{"compound": "the reaction HCOOH* → HCO* + OH* on Mo(110) precovered with 6.2 O per nm²", "system": "1.12 nm² cell", "method": "harmonic transition-state theory on optB88-vdW//rev-vdW-DF2", "remark": "the same calculation in rev-vdW-DF2 missed its lab check on clean surfaces' barriers; the layer rearranges into a higher form than its reference, and a lower one may exist; any barrier to entering the layer is left out", "log10 of the reactive sticking probability at 300 °C, assuming no blocking by the layer": 0.0}
{"compound": "the reaction Ru(C6H6)(chd)* → Ru(C6H6)* + chd* on Ru(10-15) precovered with 11.8 H per nm²", "system": "1.69 nm² cell, chd: 1,3-cyclohexadiene", "method": "harmonic transition-state theory on r2SCAN+rVV10//rev-vdW-DF2", "remark": "the same calculation in rev-vdW-DF2 missed its lab check on clean surfaces' barriers; DFT didn't follow the whole path; may be too fast, as any rise to the separated fragments isn't counted", "log10 of the reactive sticking probability at 300 °C, assuming no blocking by the layer": 0.0}
{"compound": "reaction Ir(acac)(CO)₂* → Ir(CO)₂* + acac* on Ir(211) precovered with 7.7 NH per nm²", "system": "1.82 nm² cell, acac: acetylacetonate", "method": "harmonic transition-state theory on optB88-vdW//rev-vdW-DF2", "remark": "the same calculation in rev-vdW-DF2 missed its lab check on clean surfaces' barriers; may be too fast, as any rise to the separated fragments isn't counted", "log10 of the reactive sticking probability at 300 °C, assuming no blocking by the layer": 0.0}
{"compound": "the reaction chd* → cyclo[CH2CHCHCHCHCH]* + H* on Rh(111) precovered with 1.9 (EtCp) per nm²", "system": "1.57 nm² cell, chd: 1,3-cyclohexadiene", "method": "harmonic transition-state theory on RPBE//rev-vdW-DF2", "remark": "any barrier to entering the layer is left out; may be too fast, as any rise to the separated fragments isn't counted", "log10 of the reactive sticking probability at 300 °C, assuming no blocking by the layer": -6.6}